First-principles data

According to PBEsol, CdZn3SSe3 [Cm] has a hole conductivity effective mass (directional harmonic mean) of 0.242 m₀, an arithmetic mean of the Voigt and Reuss shear moduli of 25.38 GPa, a VRH Young's modulus of 67.24 GPa, a Poisson's ratio ν$_{H}$ in the Hill approximation of 0.325 and a longitudinal sound speed in the polycrystalline material of 4.316 km s⁻¹. At the PET-MAD-S 1.6 (machine-learned potential) level, trigonal Mg$_{2}$SrH$_{6}$ [P-31m, #162] shows an arithmetic mean of the Voigt and Reuss shear moduli of 21.55 GPa, a VRH Young's modulus of 54.73 GPa, a c$_{11}$ of 80.82 GPa, a c$_{12}$ of 27.86 GPa, a c$_{13}$ of 25.06 GPa and a c$_{33}$ of 49.80 GPa. According to SevenNet-0 (machine-learned potential), orthorhombic AlGa$_{2}$NiIr$_{2}$Ti$_{3}$ [Amm2, #38] has an arithmetic mean of the Voigt and Reuss shear moduli of 29.50 GPa, a VRH Young's modulus of 82.74 GPa, a Poisson's ratio ν$_{H}$ in the Hill approximation of 0.402, a longitudinal sound speed in the polycrystalline material of 4.388 km s⁻¹, a transverse sound velocity v$_{t}$ of the polycrystalline aggregate of 1.774 km s⁻¹ and a Debye temperature from elastic constants of 243.4 K. At the LAK level, trigonal AlGa$_{3}$N$_{3}$P [P3m1, #156] shows a density of states within about 0.2 eV of the Fermi energy of 0.041 states/eV per atom. According to PBEsol, tetragonal Ba$_{2}$SeH$_{2}$ [I4/mmm, #139] has a low-frequency dielectric constant of 13. At the HSE06 level, Sc6BiSb2S3 [C2/m] shows a V/N of 21 Å³ per atom. According to HSE06+BSE, RbKAlF5 [Pmmm] (+3% shear strain between [010] and [100]) has a lowest direct exciton binding energy of 1.751 eV, a photon energy of the first optically allowed exciton resonance of 7.115 eV and a 589 nm refractive index with excitonic contributions included of 1.427. At the r2SCAN level, Mn2CoSn [F-43m] (+2.4% uniaxial strain along [111]) shows a density of states within about 0.2 eV of the Fermi energy of 0.210 states/eV per atom, an average v$_{F}$ of 8.127 10⁵ m/s, a spin polarisation near the Fermi level of 57.02 %, a highest spin magnetic moment among all atomic sites of 3.927 Bohr magnetons, an E$_{strain}$ of 4.099 meV per atom and a σ$_{uniaxial}$ (tensile > 0) of 3.549 GPa. According to PBEsol, tetragonal TiCaN$_{2}$ [I-42d, #122] has a heat of formation of -1.4 eV per atom. At the LDA (VWN) level, monoclinic MoTi$_{2}$ [C2/m, #12] shows a density of states within about 0.2 eV of the Fermi energy of 1.448 states/eV per atom and an average v$_{F}$ of 2.653 10⁵ m/s. At the PBEsol level, tetragonal MgK$_{2}$GeSe$_{4}$ [I-42m, #121] shows a mean electronic dielectric constant ε$_{∞}$ of 5.481, a direction-averaged n(0) of 2.341 and a birefringence Δn (n$_{e}$ − n$_{o}$) of 0.189. At the MACE-MPA-0 (machine-learned potential) level, tetragonal PtLaAl [P4/nmm, #129] shows a heat of formation of -1.0 eV per atom. Experiment gives Al0.5In0.5N (alloy, wurtzite, P63mc) an optical gap of 2.56 eV (film, sputtered on sapphire, degenerate n-type 10^20-10^21 cm-3, Burstein-Moss shifted). According to WC, orthorhombic AlInN$_{2}$ [Pmc2$_{1}$, #26] (-2.4% biaxial strain in the (010) plane) has a computed bandgap of 1.5 eV. At the r2SCAN level, tetragonal InCu$_{2}$Mg$_{3}$ [P4/mmm, #123] (+1.5% biaxial strain in the (001) plane) shows a density of states within about 0.2 eV of the Fermi energy of 0.289 states/eV per atom. According to TM, tetragonal Ga$_{2}$FeTe$_{4}$ [P-42m, #111] (-1.2% uniaxial strain along [001]) (remark: not the ground state) has a total magnetic moment per atom of 0.6 μB per atom. According to HSE06, orthorhombic CuLaO$_{3}$ [Ama2, #40] has a heat of formation of -2.0 eV per atom. At the PBEsol+D3(BJ) level, CdHg3Te4 [I-42m] (+4.5% shear strain between [001] and [110]) shows an E$_{strain}$ of 4.091 meV per atom and a shearing stress (τ) of 0.874 GPa. At the r2SCAN+D3(BJ) level, BiSbTe3 [P2/m] shows a computed bandgap of 0.5 eV. According to PBEsol, cubic Co$_{2}$MnGe [Fm-3m, #225] (at 10 GPa) has a lowest ω$_{opt}$(Γ) (< 0 if imaginary) of 242.6 cm-1. According to PBEsol, monoclinic Al$_{2}$Au$_{2}$SSe$_{3}$ [C2, #5] has a low-frequency dielectric constant of 13. In the lab, CuV2S4 (spinel, Fd-3m) at ambient pressure shows a band gap of 0 eV (a metal, no gap). At the HSE06 level, orthorhombic CuV$_{2}$S$_{4}$ [Imm2, #44] (at 10 GPa) shows a computed bandgap of 0.0 eV. At the vdW-DF2 level, RbTlIn2Cl4 [P2/m] shows a heat of formation of -1.6 eV per atom. At the r2SCAN level, tetragonal In$_{2}$VTi$_{3}$ [P4/mmm, #123] (at 10 GPa) shows a density of states within about 0.2 eV of the Fermi energy of 0.609 states/eV per atom. According to HLE17, tetragonal Al$_{4}$AsSb$_{3}$ [P-4m2, #115] has a hole conductivity effective mass (directional harmonic mean) of 0.226 m₀.